First-principles data

We ran RPBE on the (0 0 1) face of tetragonal calcium nickel nitride (CaNiN) (No. 131) and found that its RPBE molecular adsorption energy of CO2 is -0.87 eV.

When the (210) surface of LaZn11 (I41/amd) is calculated with RPBE, the RPBE molecular adsorption energy of CO2 is -0.30 eV.

When an orthorhombic AsGaY2(0 1 0) slab (No. 63) is calculated with RPBE, the RPBE molecular adsorption energy of CO2 is -1.66 eV.

We ran RPBE on an orthorhombic Ba3Ge5(1 1 1) slab (No. 63) and found that its RPBE molecular adsorption energy of CO2 is -1.24 eV.

We ran RPBE on the (130) surface of Ca2CdAs2 (Cmc21) and found that its RPBE molecular adsorption energy of CO2 is -0.85 eV.